DFT (r2SCAN) run on amorphous gallium zinc oxide with an atomic Ga:Zn ratio of 1:1, O atom (bonded to 2 Ga and 1 Zn; 2.87 Å from the defect) at an O vacancy holding two H (charge 0; as two H on metals; the missing O was bonded to 2 Ga and 1 Zn; nearest metals Ga at 1.7 Å, Ga at 2.9 Å, Ga at 3.1 Å, Zn at 3.6 Å and Ga at 3.7 Å) (remark: not checked against measurements; a learned potential made the glass; includes a lasting rearrangement of the glass; with the core hole its sign may differ) finished: initial-state O 1s core-level binding energy shift relative to the O average in the defect-free film = 0.05 eV, initial-state contribution to the O 1s binding energy shift, referenced to the same atom with no defect present = 0.32 eV
DFT (r2SCAN) run on a-InGaZnO (In:Ga:Zn = 3:1:2), O atom (bonded to 3 In and 1 Ga; 3.20 Å from the defect) at an O vacancy with one H 2.8 Å away (charge -1; as H on metal; the missing O was bonded to 2 In, 1 Ga and 1 Zn; the metals nearest to the vacant site are In at 1.5 Å, In at 2.1 Å, Zn at 2.2 Å, Ga at 2.2 Å and Ga at 3.4 Å) (remark: not checked against measurements; a learned potential made the glass; metals trap two of the electrons, and in HSE06 such forms are almost never as stable as charge +1; without the cell's charged background, about 0.2 eV higher per unit of positive charge; with the core hole its sign may differ) finished: initial-state O 1s core-level binding energy shift relative to the O average in the defect-free film = 0.26 eV, initial-state contribution to the O 1s binding energy shift, referenced to the same atom with no defect present = 0.07 eV
DFT (r2SCAN) run on amorphous In-Ga-Zn oxide (In:Ga:Zn = 3:2:1), O atom (bonded to 2 In and 1 Ga; 2.87 Å from the defect) at an O vacancy with one H 2.8 Å away (charge -1; as H on metal; the missing O was bonded to 4 In; the metals nearest to the vacant site are In at 1.7 Å, In at 2.0 Å, In at 2.2 Å, In at 2.4 Å and Ga at 3.4 Å) (remark: not checked against measurements; a learned potential made the glass; it may ionize in a larger cell; metals trap two of the electrons, and in HSE06 such forms are almost never as stable as charge +1; without the cell's charged background, about 0.2 eV higher per unit of positive charge; with the core hole its sign may differ) finished: initial-state O 1s core-level binding energy shift relative to the O average in the defect-free film = -0.62 eV, initial-state contribution to the O 1s binding energy shift, referenced to the same atom with no defect present = -0.10 eV
DFT (r2SCAN) run on a-InGaZnO (In:Ga:Zn = 1:3:6), O atom (bonded to 1 Ga and 2 Zn; 3.83 Å from the defect) at an O vacancy (charge 0; the missing O was bonded to 1 Ga and 3 Zn; nearest metals Zn at 1.5 Å, Ga at 2.2 Å, Zn at 2.4 Å, Zn at 2.6 Å and Ga at 3.1 Å) (remark: not checked against measurements; a learned potential made the glass; it may ionize in a larger cell; with the core hole its sign may differ) finished: initial-state O 1s core-level binding energy shift relative to the O average in the defect-free film = -0.24 eV, initial-state contribution to the O 1s binding energy shift, referenced to the same atom with no defect present = -0.28 eV